Simulation summary

1. zinc-blende GaAs (F-43m), interstitial C, charge 0, spin 1, about Cs symmetry, nucleus: As with 4 Ga at 2.43 to 2.45 Å, 3.48 Å from the atom with the most spin, mean of 4 alike: DD-PBE0 on HSE06 geometries (remark: the isotropic part lacks core polarization) Fermi contact hyperfine constant of ⁷⁵As 32.6 MHz, ⁷⁵As anisotropic hyperfine constant b (A∥ = a + 2b) 5.36 MHz